Task: estimate the r²SCAN+rVV10 result for FeCsF4 (P4/mbm, #127).
Answer: calculated band gap 2.4 eV

Task: estimate the DFT-r2SCAN result for LiMoO2 (C2/m).
Answer: calculated band gap 0.0 eV

Q: What does r²SCAN+D4 give for SiH3I (Cmc21, #36)?
A: The calculated band gap is 4.5 eV.

Q: What does DFT-PBE give for GaSrGeH (P3m1, #156)?
A: The calculated band gap is 0.4 eV.